Simulation summary

zinc tungsten oxide (ZnWO4) [No. 14], (001)-oriented surface, 5.1 Å film; DFT-r2SCAN; electron affinity 4.38 eV
CuGa2Te4, film, in (101) orientation,, about 10 Å thick (on the ordered crystal's own axes), with Se for the outermost Te; DFT-HSE06; work function 5.73 eV
InBP2(11-20) surface [No. 160], 9.1 Å film; DFT-r2SCAN; electron affinity 4.25 eV
Pd4CuIn [C2/m], neutral Cu vacancy, 36-atom cell, from the pure elements; DFT-r2SCAN; formation energy 1.20 eV
L12 Pt3Ag(311) surface, 4.8 Å film; SOGGA; calculated band gap 0.00 eV
Ti8AgAuGa6 [No. 139]; MACE-MPA-0 (machine-learned potential); volume 16.1 Å³/atom
rhombohedral trinickel carbide, N atom occupying a C lattice site, 1 in 8; DFT-r2SCAN; substitution energy -0.10 eV
AgBrCl, neutral missing Cl atom in a sheet, 36-atom cell, from the pure elements; DFT-HSE06 (remark: doubtful: it includes the strain energy of another functional's geometry); formation energy 0.17 eV
hafnium disilicide (HfSi2) [No. 15], Gd atom occupying a Hf lattice site, 1 in 10; HISS; density of states within about 0.4 eV of the Fermi level 0.171 states/eV per atom; spin polarisation near the Fermi level -0.30 %; net spin moment of the cell 7.048 μB; largest spin moment on one atom 7.078 μB
HfRhPtZn [No. 119], Au atom occupying a Pt lattice site, 1 in 8; optB88-vdW (remark: doubtful: it includes the strain energy of another functional's geometry); substitution energy 1.19 eV
Co4NiIn5(110) surface [No. 123], 4.4 Å film; DFT-PBEsol; mean distance to the nearest neighbour 2.520 Å; distance between the film's outermost nuclei 3.594 Å; shortest distance between two atoms 2.332 Å
Ti3Ni4As4 [No. 121], P atom occupying an As lattice site (site 2 of 2), 1 in 12; DFT-r2SCAN; lattice constant a 5.561 Å; lattice constant c 11.03 Å; mean distance from the doped site to its 4 nearest neighbours 2.325 Å; change in volume per atom -0.662 %
Mo3Ru2Ni(11-20) surface [No. 187], 6.8 Å film; HISS; work function 4.26 eV
YScN2 [No. 12], neutral missing Sc atom (site 1 of 2), 32-atom cell, from the pure elements; DFT-r2SCAN; formation energy 9.75 eV
K2LiGaAs2(110) surface [No. 64], 4.8 Å film; HISS; ionization potential 3.44 eV
La3Y2ScTe6 [No. 12], neutral antisite Sc on the La sublattice (site 1 of 2), 36-atom cell; DFT-r2SCAN; mean outward shift of the defect site's first shell of neighbours -0.168 Å; largest shift of a host atom 0.194 Å